Simulation summary

In the lab, unstrained AlSb (F-43m) shows a shear modulus of 33 GPa (polycrystal, 298 K). In the lab, unstrained AlSb (sphalerite, F-43m) shows a C11 of 89.39 GPa (300 K, ultrasonic wave propagation) and a C44 of 41.55 GPa (300 K, ultrasonic wave propagation). In the lab, unstrained AlSb (zinc blende, F-43m) shows a C12 of 43.41 GPa (300 K). In the lab, unstrained AlSb (zincblende, F-43m) shows a Young's modulus of 79.4 GPa (isotropic polycrystal average). According to DFT-PBE, AlSb (space group F-43m) (on the lattice of GaSb) has a Voigt–Reuss–Hill shear modulus of 28.87 GPa, an E$_{VRH}$ of 72.94 GPa, a C11 of 78.35 GPa, a C12 of 37.87 GPa and a C44 of 36.63 GPa. According to SevenNet-0 (machine-learned potential), Hg$_{3}$S$_{2}$Te (space group P3m1) has a Voigt–Reuss–Hill shear modulus of 8.84 GPa, an E$_{VRH}$ of 24.69 GPa, a C11 of 52.13 GPa, a C12 of 31.01 GPa, a C13 of 31.78 GPa and a C33 of 68.15 GPa. At the EAM (force field) level, Mg$_{2}$Cu$_{3}$Au (space group R-3m) (remark: doubtful: it relaxed to a cell whose proportions differ from the given one's by over 8%) shows a Voigt–Reuss–Hill shear modulus of 32.52 GPa, an E$_{VRH}$ of 88.19 GPa, a C11 of 135.8 GPa, a C12 of 74.97 GPa, a C13 of 83.23 GPa and a C33 of 172.5 GPa. According to PET-OMat-S (machine-learned potential), ReMoO$_{6}$ (space group P4/mmm) has a Voigt–Reuss–Hill shear modulus of 132.8 GPa, an E$_{VRH}$ of 329.7 GPa, a C11 of 563.0 GPa, a C12 of 45.88 GPa, a C13 of 37.98 GPa and a C33 of 545.2 GPa. According to rVV10, ordered In$_{0.5}$Al$_{0.5}$P (space group P-4m2) has a Voigt–Reuss–Hill shear modulus of 37.67 GPa, an E$_{VRH}$ of 95.78 GPa, a C11 of 128.9 GPa, a C12 of 28.89 GPa and a C13 of 52.86 GPa. At the GFN1-xTB (tight binding) level, ordered In$_{0.125}$Ga$_{0.625}$Sc$_{0.25}$N (space group P-42m) shows a Voigt–Reuss–Hill shear modulus of 40.26 GPa, an E$_{VRH}$ of 106.2 GPa, a C11 of 144.7 GPa, a C12 of 81.32 GPa, a C13 of 72.85 GPa and a C33 of 135.1 GPa. According to rigid-ion Morse (force field), Zr3GeO8 (space group C2/m) has a Voigt–Reuss–Hill shear modulus of 123.2 GPa, an E$_{VRH}$ of 319.6 GPa, a Poisson's ratio (Voigt–Reuss–Hill average) of 0.297, a polycrystalline longitudinal sound velocity of 8.797 km s⁻¹, a polycrystalline shear wave velocity of 4.727 km s⁻¹ and a Debye temperature from elastic wave velocities of 688.2 K. According to DFT-PBE, Cd2SeTe (space group P3m1) has a Voigt–Reuss–Hill shear modulus of 13.54 GPa, an E$_{VRH}$ of 36.42 GPa, a C11 of 58.29 GPa, a C12 of 32.08 GPa and a C13 of 26.29 GPa.